First-principles data

BaMnOS [P2₁/m] (biaxially strained by +1% in the (010) plane) was studied in HSE06, where its largest Mn–ligand distance in the first coordination shell equals 1.987 Å and its strain perpendicular to the (010) plane equals -0.345 %.